DFT results

MgPt6Cu (space group Fm-3m) / PET-OMAD-S (machine-learned potential) / bulk modulus: 208 GPa
InScAlN3 (space group C2/m) / MACE-MPA-0 (machine-learned potential) / bulk modulus: 197 GPa
Os3As2 (space group P-3m1) / r²SCAN / bulk modulus: 240 GPa
Ag2AlBTeSe3 (space group P1) / PET-OMAD-S (machine-learned potential) / bulk modulus: 54 GPa